DFT results

a vacuum-separated Hf0.5Zr0.5O2 (101) slab containing 2 cation planes and constructed from the tetragonal structure (space group P42/nmc) (indexed on a 3.6 × 3.6 × 5.2 Å cell, Hf and Zr in alternate planes, with 4 × (O replaced by 2 F) on each face per 45 Å² cell) was studied in one-shot HSE06 on r²SCAN+rVV10 orbitals and geometries (remark: not checked against measurements; the film left that phase as it relaxed, and what it became depends on the search; the phase may yet survive in DFT), where its excess energy normalised to surface area, averaged over both sides, taking the crystal and free HF and H2O at 0 K as zero equals -1.158 J/m^2, its relative energy ΔE with the bulk m-phase (P21/c) and isolated HF and H2O at 0 K as reference states equals -688.8 meV per cation and its energy of the exchange reaction between the bare film and HF, evolving H2O, per O replaced by 2 F (negative if exothermic) equals -1.605 eV.

Within r²SCAN on r²SCAN+rVV10 geometries, an unsupported (111) nanosheet of 5 cation layers taken from the cubic P-43m polymorph of HfO2 (with 2 H2O taken up on each face per 44 Å² cell) (remark: not checked against measurements; the film left that phase as it relaxed, and what it became depends on the search) is found to have a surface excess energy per unit area relative to the parent crystal and gaseous H2O at 0 K, averaged over both sides of 0.089 J/m^2 and a relative energy (references: bulk monoclinic P21/c and free H2O, 0 K) of 201.0 meV per cation.

Within r²SCAN on r²SCAN+rVV10 geometries, a substrate-free ZrO2 film 3 cation layers thick, cut parallel to the (101) plane of the non-polar Pbcn crystal (indexed on a 5.0 × 5.6 × 5.2 Å cell, bare) (remark: not checked against measurements; the Pbcn crystal isn't quite a minimum; the film left that phase as it relaxed, and what it became depends on the search) is found to have a slab energy in excess of the bulk crystal divided by the total area of both surfaces of 1.236 J/m^2, an energy with respect to the bulk monoclinic (P21/c) phase of 1168.9 meV per cation and an abs. face-to-face vacuum-level offset of 0.07 eV.